Calculated properties

Within DFT (LDA), CoMnS (F-43m) is found to have a net moment of 1.3 μB/atom. A sheet of CrFeBr6 was studied in hybrid DFT (HSE06) (remark: not the ground state; doubtful), where its net moment equals 0.5 μB/atom. Within DFT (LDA), VTaSe5 (I4mm) (at 4.5 GPa) is found to have a net moment of 0.0 μB/atom. Cu4V2ZrSi6 (I4/mmm) was studied in DFT-PBE, where its net moment equals 0.0 μB/atom. Mo3VS7Se (P3m1) (-1% biaxial strain in the (0001) plane) was studied in rev-vdW-DF2, where its net moment equals 0.1 μB/atom. Within SCAN, Rh2NdAs2 (P4/nmm) is found to have a net moment of 0.7 μB/atom. Measurements on Co (Fm-3m) find a saturation moment per atom of 1.7 μB (close-packed cubic). Co (Fm-3m) was studied in DFT (r2SCAN), where its net moment equals 1.9 μB/atom. Cr2MgO4 (I41/amd) ((001) biaxial strain, ε = +3%) was studied in DFT (LDA), where its net moment equals 0.0 μB/atom.